* FeRu2V5 (space group I4/mmm), +1% axial strain in the [001] direction: LDA DOS within ~0.2 eV of E_F 0.914 states/eV per atom
* Nb2PbC (space group P63/mmc), on the lattice of Nb2GaC: AM05 DOS within ~0.2 eV of E_F 0.410 states/eV per atom
* InN2Ti6Tl (space group P4/mmm): WC (remark: doubtful: the average over energy may be far from the value at the Fermi level itself, and can even change the other way) DOS within ~0.2 eV of E_F 1.034 states/eV per atom
* GeNi2 (space group P6_3/mmc), +0.8% axial strain in the [11-20] direction: rSCAN DOS within ~0.2 eV of E_F 0.581 states/eV per atom
* IrV (space group P4/mmm), at the lattice parameters of VCu: GGA-PBEsol DOS within ~0.2 eV of E_F 1.157 states/eV per atom, mean Fermi velocity ⟨v_F⟩ 4.851 10⁵ m/s, shear modulus (VRH average) 134.5 GPa, modulus of elasticity (Hill average) 368.9 GPa, C11 1061 GPa, C12 237.5 GPa
* IrPd3Y2 (space group R-3m): rSCAN DOS within ~0.2 eV of E_F 0.724 states/eV per atom
* Hg2S3Zn (space group P-3m1): HISS DOS within ~0.2 eV of E_F 0.152 states/eV per atom
* Li2MoNaO4 (space group I-42m), at the lattice parameters of NaLi2CrO4: r²SCAN DOS within ~0.2 eV of E_F 0.174 states/eV per atom, degree of spin polarisation around E_F 99.99 %, largest local spin magnetic moment μ_spin 0.777 μ_B